{"compound": "In2Zn2S5", "space_group": "R3m", "method": "r2SCAN+rVV10", "conduction-band effective mass parallel to the ab plane [mₑ]": 0.20, "conduction-band effective mass along c [mₑ]": 0.18}
{"compound": "CsH2PO3", "space_group": "P21/c", "method": "r²SCAN", "energy separation ΔE to the next valence band [eV]": 0.00}